Computed values

## orthorhombic MgHg$_{5}$Zn$_{2}$ (space group Amm2)
r2SCAN meta-GGA results
magnetization M: 0.00 μB per atom

## hexagonal NiHfS$_{2}$ (space group P6$_{3}$mc)
HSE06 hybrid DFT results
computed E$_{g}$: 0.74 eV